First-principles data

| crystal | case | functional | remark | result |
|---|---|---|---|---|
| dried amorphous SiO2, with strained, exposed Si and 1.4 free OH per nm² | bis(cyclopentadienyl)ruthenium adsorbed, 1.45 nm² cell | r2SCAN+rVV10 | one patch of a glass that a learned potential made; the slab has a lower form | change in the cell's dipole moment on adsorption (positive if its positive end points outward) 0.45 e Å; ZPE correction to the adsorption energy 0.04 eV; entropy change on adsorption (harmonic approximation, 250 °C, 1 bar) -160 J/(mol K) |
| non-crystalline HfO$_2$ with 6.7 surface OH groups per square nanometer | H2O adsorbed on a full inhibitor layer of butanoic acid (bound by nPrCOOH + OH* → C4H7O2* + H2O; 5.0 per nm²), supercell area of 1.19 nm² | r2SCAN+rVV10 | one patch of a glass that a learned potential made | change in the cell's dipole moment on adsorption (positive if its positive end points outward) 0.12 e Å; ZPE correction to the adsorption energy 0.12 eV; entropy change on adsorption (harmonic approximation, 250 °C, 1 bar) -155 J/(mol K) |
| clean W(110) | tris(methylcyclopentadienyl)yttrium adsorbed, supercell area of 1.13 nm² | r2SCAN+rVV10 | crowded by its periodic images; the adsorbed molecule has a nearly broken bond | change in the cell's dipole moment on adsorption (positive if its positive end points outward) 0.97 e Å; change in work function upon adsorption -1.56 eV; ZPE correction to the adsorption energy -0.16 eV; entropy change on adsorption (harmonic approximation, 250 °C, 1 bar) -234 J/(mol K) |
| wz-CoO(0001) with 5.7 bridging OH nm⁻², as a model of the native oxide on cobalt | HfI4 adsorbed, supercell area of 1.40 nm² | r2SCAN+rVV10 | includes a rearrangement of the surface | change in the cell's dipole moment on adsorption (positive if its positive end points outward) -1.05 e Å; ZPE correction to the adsorption energy -0.02 eV |
| TiN(100) (clean surface) | H2 adsorbed on a full inhibitor layer of HCOOH (bound by HCOOH → CHO2* + ½ H2; 5.6 per nm²), supercell area of 1.78 nm² | r2SCAN+rVV10 | - | change in the cell's dipole moment on adsorption (positive if its positive end points outward) -0.02 e Å; change in work function upon adsorption 0.02 eV; ZPE correction to the adsorption energy 0.06 eV; entropy change on adsorption (harmonic approximation, 250 °C, 1 bar) -71 J/(mol K) |
| bare Mo(110) | H2 adsorbed on a full inhibitor layer of trimethoxy(propyl)silane (bound by Si(nPr)(OMe)3 → SiC5H13O2* + CH2O* + ½ H2; 2.0 per nm²), 1.54 nm² cell | r2SCAN+rVV10 | - | change in the cell's dipole moment on adsorption (positive if its positive end points outward) 0.00 e Å; change in work function upon adsorption 0.00 eV; ZPE correction to the adsorption energy 0.02 eV; entropy change on adsorption (harmonic approximation, 250 °C, 1 bar) -44 J/(mol K) |
| model native oxide of Mo: a-MoO$_3$, 4.1 OH nm⁻² | H2O adsorbed on a full inhibitor layer of acetic acid (bound by AcOH + OH* → C2H3O2* + H2O; 4.1 per nm²), supercell area of 1.46 nm² | r2SCAN+rVV10 | one patch of a glass that a learned potential made | change in the cell's dipole moment on adsorption (positive if its positive end points outward) -0.37 e Å; ZPE correction to the adsorption energy 0.08 eV; entropy change on adsorption (harmonic approximation, 250 °C, 1 bar) -125 J/(mol K) |
| clean Ru(0001) | H2 adsorbed on a full inhibitor layer of butyltrihydroxysilane (bound by Si(nBu)(OH)3 → SiC4H11O3* + ½ H2; 5.1 per nm²), supercell area of 1.57 nm² | r2SCAN+rVV10 | - | change in the cell's dipole moment on adsorption (positive if its positive end points outward) -0.02 e Å; change in work function upon adsorption 0.01 eV; ZPE correction to the adsorption energy 0.15 eV; entropy change on adsorption (harmonic approximation, 250 °C, 1 bar) -123 J/(mol K) |
| Si(100)-(2×1), with one Cl on each dimer atom | tricarbonyl(trimethylenemethane)ruthenium adsorbed, 1.18 nm² cell | r2SCAN+rVV10 | - | change in the cell's dipole moment on adsorption (positive if its positive end points outward) 0.11 e Å; ZPE correction to the adsorption energy 0.01 eV; entropy change on adsorption (harmonic approximation, 250 °C, 1 bar) -169 J/(mol K) |